{"compound": "CuNi₅Si₃", "space_group": "P6₃/mcm, No. 193", "method": "DFT (r2SCAN)", "cell volume per atom [Å3/atom]": 10.8}
{"compound": "GdLa₂O₇Sb", "space_group": "Imma, No. 74", "method": "DFT (r2SCAN)", "energy above the ground-state hull [meV per atom]": 4, "cohesive energy of the solid [eV atom⁻¹]": 6.27, "crystal density [g/cc]": 6.80, "E_form (SOC) [eV atom⁻¹]": -3.151}